Task: estimate the DD-PBE0 result for H interstitial in amorphous In-Ga-Mg-O (In:Ga:Mg = 1:1:1) (Fermi level at the conduction band minimum, against ½H2) (remark: a learned potential made the glass; not checked against measurements).
Answer: sample-to-sample standard deviation of the lowest-energy-site formation energy, charge state +1 0.25 eV and standard deviation among samples of the energy of formation at the energetically most favourable site for charge -1, considering only hydridic H at charge -1 0.10 eV